crystal & space group & method & average volume per atom [Å3/atom] \\
\hline
Al3 As1 Sb2 & P3m1 & PET-OMAD-S (machine-learned potential) & 27 \\